First-principles data

clean (100) surface of tungsten, one impact of a neutral 8 eV He atom, normally incident, aimed 1.86 Å from one top-layer W atom and 1.99 Å from another, substrate temperature 0 K, depths relative to the highest substrate atom, negative above it | r²SCAN molecular dynamics (remark: one trajectory, not a mean) | instantaneous projectile kinetic energy (t = 0.7 fs): 7.93 eV | instantaneous projectile kinetic energy (t = 4 fs): 7.78 eV | instantaneous projectile kinetic energy (t = 7.4 fs): 7.40 eV | instantaneous projectile kinetic energy (t = 10.9 fs): 6.61 eV | instantaneous projectile kinetic energy (t = 14.7 fs): 5.05 eV | instantaneous projectile kinetic energy (t = 19.3 fs): 2.78 eV
dimerized Si(100) (2×1) with a single H chemisorbed on every dimer atom, one impact of a neutral 25 eV Ar atom, incident along the normal, on a line that passes 0.35 Å from H 1.4 Å above the top and 0.28 Å from Si at the top, slab at 0 K, depths below the host's highest atom, negative above it | r²SCAN molecular dynamics (remark: one trajectory, not a mean) | instantaneous projectile kinetic energy (t = 34.7 fs): 5.42 eV | instantaneous projectile kinetic energy (t = 56.9 fs): 0.87 eV | instantaneous projectile kinetic energy (t = 116.4 fs): 0.91 eV | instantaneous projectile kinetic energy (t = 182.6 fs): 0.34 eV | instantaneous projectile kinetic energy (t = 291.3 fs): 0.80 eV | instantaneous projectile kinetic energy (t = 353.5 fs): 0.81 eV